1. free-standing α-PbO2-type (Pbcn) GeO2(001) slab with 8 cation layers, indices based on a 4.3 × 5.3 × 4.8 Å unit cell, bare surfaces: r²SCAN+rVV10 (remark: not checked against measurements) surface stress fxx (x along the 4.30 Å cell edge, tensile > 0) -2.87 N/m, transverse surface stress (90° to the 4.30 Å cell axis, tensile > 0) -2.30 N/m, absolute off-diagonal component of the surface stress tensor, with one axis along the 4.30 Å cell edge 0.00 N/m